Simulation summary

orthorhombic Ni3 O14 Y4 Zr1(201) slab (Pmna), spin polarization neglected / r²SCAN+U (remark: may be polar) / γ_surf 1.5 J/m2
hexagonal Ge1 Ni2 Sr1 (P6_3/mmc) / r2SCAN / atomic volume 19 Å^3/atom
cubic Cd1 O4 Sc2(100) slab (Fd-3m) / r2SCAN / γ_surf 1.3 J/m2
rhombohedral B2 N2 Sc1 Zr2 (R-3m), spin-orbit: if heavy / r2SCAN / 300 K resistivity of 8-nm-wide square nanowires from r2SCAN, corrected for spin-orbit interaction where applicable 27.3 μΩ-cm
rhombohedral C3 Ca1 Ga1 (R-3m) / r2SCAN / shear elastic modulus 83 GPa / Young's modulus of elasticity 201 GPa
GeBr2Cl2 (F-43m) / r²SCAN+D4 / bulk modulus B 4 GPa
tetragonal O6 Pb2 Th1 Zr1 (P4bm) / HSE06 / magnetization M 0.0 μB per atom
Ba2TaO4 (I4/mmm) / r2SCAN / lowest zone-centre optical mode frequency 93 1/cm / highest Γ-point phonon frequency without LO–TO splitting 543 1/cm
orthorhombic Na1 Ni2 O4 (Imma) / r²SCAN+U / magnetization M 0.1 μB per atom
hexagonal Ga2S3 (P61) / r2SCAN / formation energy -0.8 eV atom⁻¹ [experimental value: Ga2S3 (Cc): formation enthalpy = -122.8 kcal/mol (298 K)]
rhombohedral Ag1 Rh1 Se2 (R3m) / r²SCAN+rVV10 / shear elastic modulus 25 GPa / Young's modulus of elasticity 69 GPa
orthorhombic Ir1 Si1 Te1 (Pbca) / HSEsol / formation energy -0.7 eV atom⁻¹
orthorhombic Ge2 Sc1(150) slab (Cmcm) / r2SCAN / γ_surf 1.1 J/m2
orthorhombic Ge2 In1 Rb1 Sn3 (Cmc2_1), temperature: 300 / Boltzmann equation in PET-MAD, on a structure that the potential relaxed and DFT didn't (remark: without scattering by electrons) / Tr(κ_L)/3 at 300 K (BTE, ML interatomic potential) 3.19 W/m-K / largest eigenvalue of the κ_l tensor at 300 K (MLIP + BTE) 3.78 W/m-K / min. principal κ_L (300 K, BTE, MLIP) 2.26 W/m-K / ratio of maximum to minimum directional lattice thermal conductivity at 300 K from the Boltzmann transport equation with a machine learning interatomic potential 1.67 / direction-averaged LTC in the isotopically pure limit at 300 K (MLP-based phonon BTE) 3.24 W/m-K / BTE-calculated a-axis lattice thermal conductivity κ_L at T = 300 K using a machine learning potential (MLP) 3.78 W/m-K
CuGaSb2 (Pca21) / r²SCAN+rVV10 / formation energy 0.1 eV atom⁻¹
Ca9In3O2 (P-3m1), (10-10) surface / r2SCAN / γ_surf 0.7 J/m2
Mg6GeSb (P4/nmm), (203) surface / r2SCAN / γ_surf 0.7 J/m2
triclinic As1 Na2 Sb1 Se4 (P1) / r2SCAN / ε_∞ (r2SCAN) 7.65
tetragonal Bi1 Na1 Sb1 Zn1 (I4/mmm) / r2SCAN / atomic volume 28 Å^3/atom
tetragonal ordered Hf0.5Zr0.5O2 (P-4m2) / r2SCAN / atomic volume 11 Å^3/atom
monoclinic Sc1 Se2 Te2 Y1 (P2_1/c) / r2SCAN / bulk modulus B 43 GPa
monoclinic Cd2 I3 Mg1 P1 (Pm) / DD-RSH-CAM with spin-orbit coupling / calculated excess of the smallest direct bandgap over the fundamental bandgap at the DD-RSH-CAM level 0.00 eV
AcGaO3 (Pm-3m) / r2SCAN / bulk modulus B 190 GPa
rhombohedral Al1 Co1 O2 (R-3m) / r2SCAN / density 4.98 g/cm^3 / energy above the convex hull of competing phases 193 meV/atom / atomisation energy per atom 5.69 eV atom⁻¹ / N(E_F) 0.16 per eV per atom